First-principles data

Boltzmann equation in r²SCAN+U predicts that rhombohedral CsTlTi$_{4}$V$_{6}$O$_{24}$ (R$\bar{3}$) (temperature: 300) has a Tr(κ$_{ph}$)/3 at 300 K from the phonon Boltzmann equation at the r2SCAN+U level of 1.25 W/m-K, a r2SCAN+U BTE phonon thermal conductivity κ$_{ph}$ in the direction of poorest heat conduction at 300 K of 1.23 W/m-K, a lattice thermal conductivity anisotropy κ$_{max}$/κ$_{min}$ at 300 K (r2SCAN+U, BTE) of 1.05, an average frequency-normalised phonon broadening at 300 K at the r2SCAN+U level of 5.8 % and an off-diagonal share of the phonon thermal conductivity at 300 K (Hubbard-corrected r2SCAN) of 68 %.
Boltzmann equation in r²SCAN+U gives monoclinic CaCo$_{5}$O$_{10}$ (calcium cobalt oxide) (C2/c) (temperature: 300) (remark: without scattering by spins) a Tr(κ$_{ph}$)/3 at 300 K from the phonon Boltzmann equation at the r2SCAN+U level of 24.61 W/m-K, a r2SCAN+U phonon thermal conductivity at 300 K in the direction of poorest heat conduction of 2.12 W/m-K and a κ$_{lat}$ anisotropy (most conductive over least conductive direction) at T = 300 K calculated with r2SCAN+U of 19.4.
Boltzmann equation in r²SCAN+U gives tetragonal GaTiSbO$_{6}$ (P4$_{2}$nm) (temperature: 300) a Tr(κ$_{ph}$)/3 at 300 K from the phonon Boltzmann equation at the r2SCAN+U level of 14.81 W/m-K, a r2SCAN+U BTE phonon thermal conductivity κ$_{ph}$ in the direction of poorest heat conduction at 300 K of 13.98 W/m-K, a lattice thermal conductivity anisotropy κ$_{max}$/κ$_{min}$ at 300 K (r2SCAN+U, BTE) of 1.18, a mean fractional linewidth ⟨Γ/ω⟩ at T = 300 K from the r2SCAN+U phonon Boltzmann equation of 1.57 % and a relative contribution of phonon coherences to the lattice thermal conductivity at 300 K (BTE, r2SCAN+U) of 3.82 %.
Boltzmann equation in r²SCAN+U predicts that tetragonal CdZnMn$_{2}$O$_{4}$ (cadmium zinc manganese oxide) (I$\bar{4}$) (temperature: 300, grain: 50) (remark: without scattering by spins) has a Tr(κ$_{ph}$)/3 at 300 K from the phonon Boltzmann equation at the r2SCAN+U level of 8.76 W/m-K, a r2SCAN+U BTE phonon thermal conductivity κ$_{ph}$ in the direction of poorest heat conduction at 300 K of 7.14 W/m-K, a lattice thermal conductivity anisotropy κ$_{max}$/κ$_{min}$ at 300 K (r2SCAN+U, BTE) of 1.34 and an average κ$_{lat}$ (r2SCAN+U, 300 K, grain size 50 nm) of 4.7 W/m-K.
Boltzmann equation in r²SCAN+U predicts that trigonal CuBe$_{4}$CoO$_{6}$ (copper beryllium cobalt oxide) (P$\bar{3}$m1) (temperature: 300, grain: 1000) has a Tr(κ$_{ph}$)/3 at 300 K from the phonon Boltzmann equation at the r2SCAN+U level of 124.65 W/m-K, a r2SCAN+U BTE phonon thermal conductivity κ$_{ph}$ in the direction of poorest heat conduction at 300 K of 43.45 W/m-K, a lattice thermal conductivity anisotropy κ$_{max}$/κ$_{min}$ at 300 K (r2SCAN+U, BTE) of 3.80, a mean fractional linewidth ⟨Γ/ω⟩ at T = 300 K from the r2SCAN+U phonon Boltzmann equation of 0.29 %, a relative contribution of phonon coherences to the lattice thermal conductivity at 300 K (BTE, r2SCAN+U) of 0.40 % and an average lattice thermal conductivity at 300 K for a grain size of 1000 nm (BTE, r2SCAN+U) of 106.26 W/m-K.
Boltzmann equation in r²SCAN+U predicts that orthorhombic NaCuO$_{2}$ (sodium copper oxide) (Pnnm) (temperature: 300) has a Tr(κ$_{ph}$)/3 at 300 K from the phonon Boltzmann equation at the r2SCAN+U level of 15.47 W/m-K, a r2SCAN+U phonon thermal conductivity at 300 K in the direction of poorest heat conduction of 4.83 W/m-K, a κ$_{lat}$ anisotropy (most conductive over least conductive direction) at T = 300 K calculated with r2SCAN+U of 7.4, an average frequency-normalised phonon broadening at 300 K at the r2SCAN+U level of 2.3 % and a relative contribution of phonon coherences to the lattice thermal conductivity at 300 K (BTE, r2SCAN+U) of 1.51 %.
Boltzmann equation in r²SCAN+U gives hexagonal PbCoGeO$_{4}$ (P6$_{3}$) (temperature: 300) (remark: without scattering by spins) a Tr(κ$_{ph}$)/3 at 300 K from the phonon Boltzmann equation at the r2SCAN+U level of 0.91 W/m-K, a r2SCAN+U BTE phonon thermal conductivity κ$_{ph}$ in the direction of poorest heat conduction at 300 K of 0.83 W/m-K and a lattice thermal conductivity anisotropy κ$_{max}$/κ$_{min}$ at 300 K (r2SCAN+U, BTE) of 1.14.
Boltzmann equation in r²SCAN+U gives monoclinic Ag$_{3}$Cu$_{5}$O$_{4}$ (silver copper oxide) (C2/m) (temperature: 300) a Tr(κ$_{ph}$)/3 at 300 K from the phonon Boltzmann equation at the r2SCAN+U level of 1.37 W/m-K, a r2SCAN+U BTE phonon thermal conductivity κ$_{ph}$ in the direction of poorest heat conduction at 300 K of 1.03 W/m-K, a lattice thermal conductivity anisotropy κ$_{max}$/κ$_{min}$ at 300 K (r2SCAN+U, BTE) of 1.59, a mean fractional linewidth ⟨Γ/ω⟩ at T = 300 K from the r2SCAN+U phonon Boltzmann equation of 4.84 % and a relative contribution of phonon coherences to the lattice thermal conductivity at 300 K (BTE, r2SCAN+U) of 20.34 %.
Boltzmann equation in r²SCAN+U predicts that MgMn(CO3)2 (R-3) (temperature: 300) (remark: without scattering by spins) has a Tr(κ$_{ph}$)/3 at 300 K from the phonon Boltzmann equation at the r2SCAN+U level of 8.53 W/m-K, a r2SCAN+U phonon thermal conductivity at 300 K in the direction of poorest heat conduction of 7.60 W/m-K and a lattice thermal conductivity anisotropy κ$_{max}$/κ$_{min}$ at 300 K (r2SCAN+U, BTE) of 1.19.
Boltzmann equation in r²SCAN+U predicts that rhombohedral CuMoO$_{2}$ (copper molybdenum oxide) (R$\bar{3}$m) (temperature: 300) (remark: without scattering by spins) has a Tr(κ$_{ph}$)/3 at 300 K from the phonon Boltzmann equation at the r2SCAN+U level of 24.44 W/m-K, a r2SCAN+U phonon thermal conductivity at 300 K in the direction of poorest heat conduction of 20 W/m-K and a κ$_{lat}$ anisotropy (most conductive over least conductive direction) at T = 300 K calculated with r2SCAN+U of 1.7.
Boltzmann equation in r²SCAN+U gives cubic WO$_{2}$ (tungsten oxide) (Fm$\bar{3}$m) (temperature: 300) (remark: without scattering by spins) a Tr(κ$_{ph}$)/3 at 300 K from the phonon Boltzmann equation at the r2SCAN+U level of 45.12 W/m-K, a r2SCAN+U BTE phonon thermal conductivity κ$_{ph}$ in the direction of poorest heat conduction at 300 K of 45.12 W/m-K and a lattice thermal conductivity anisotropy κ$_{max}$/κ$_{min}$ at 300 K (r2SCAN+U, BTE) of 1.00.
Boltzmann equation in r²SCAN+U gives WBO4 (I41/amd) (temperature: 300, grain: 20) (remark: without scattering by spins) a Tr(κ$_{ph}$)/3 at 300 K from the phonon Boltzmann equation at the r2SCAN+U level of 45.52 W/m-K, a r2SCAN+U BTE phonon thermal conductivity κ$_{ph}$ in the direction of poorest heat conduction at 300 K of 39.32 W/m-K, a lattice thermal conductivity anisotropy κ$_{max}$/κ$_{min}$ at 300 K (r2SCAN+U, BTE) of 1.47 and an average κ$_{lat}$ (r2SCAN+U, 300 K, grain size 20 nm) of 8.9 W/m-K.